Task: estimate the PET-OMat-S (machine-learned potential) result for Fe3Sn (Pm-3m) (remark: without LO-TO splitting).
Answer: maximum zone-center phonon frequency (no LO-TO splitting) 253 cm⁻¹